SCAN predicts that Mg2WMo (P4mm) (remark: doubtful: it includes the strain energy of another functional's geometry) has a formation energy of 0.27 eV/atom.
revTPSS predicts that AuSrO$_{2}$ (Cmmm) (remark: doubtful: it includes the strain energy of another functional's geometry) has a formation energy of -1.42 eV/atom.
TM predicts that Ti$_{2}$WO$_{6}$ (P$\bar{3}$1m) has a formation energy of -2.63 eV/atom.
DFT (PBEsol) predicts that Al$_{2}$Ga$_{3}$In$_{2}$Sb$_{7}$ (R3m) has a formation energy of -0.09 eV/atom.
PET-OMat-S (machine-learned potential) predicts that Ga$_{4}$N$_{2}$PSb (Cm) (remark: doubtful: it includes the strain energy of another functional's geometry) has a formation energy of 0.17 eV/atom.
DFT (r2SCAN) gives Rh$_{2}$Ir$_{2}$ZrSc$_{3}$ (P4mm) a formation energy of -1.06 eV/atom.
TM gives Mo$_{3}$NbTiTa (P2$_{1}$/m) (remark: doubtful: it includes the strain energy of another functional's geometry) a formation energy of -0.08 eV/atom.
PET-OMat-S (machine-learned potential) gives AuInS2 (I-42d) a formation energy of -0.29 eV/atom.
DFT (r2SCAN) predicts that SnCu$_{5}$Mg (P4/mmm) has a formation energy of 0.07 eV/atom.
DFT (r2SCAN) gives Co4Ni3Ga (I4/mmm) (remark: doubtful: it includes the strain energy of another functional's geometry) a formation energy of -0.06 eV/atom.
OFR2 gives AlHg$_{2}$AgSe$_{4}$ (I$\bar{4}$2m) (remark: doubtful: it includes the strain energy of another functional's geometry) a formation energy of -0.43 eV/atom.
PET-OMat-S (machine-learned potential) gives Ga$_{2}$Mn$_{5}$Si (I4/mmm) a formation energy of -0.21 eV/atom.
hybrid DFT (HSE06) gives BiSbAs$_{2}$ (R3m) (remark: doubtful: it includes the strain energy of another functional's geometry) a formation energy of 0.02 eV/atom.
rVV10 predicts that PbAuF5 (P-1) (remark: doubtful: it includes the strain energy of another functional's geometry) has a formation energy of -1.68 eV/atom.
SOGGA gives Zn$_{2}$Pt$_{3}$Fe (P4/mmm) a formation energy of -0.35 eV/atom.
DFT (PBEsol) gives BaPdO3 (P63/mmc) a formation energy of -1.54 eV/atom.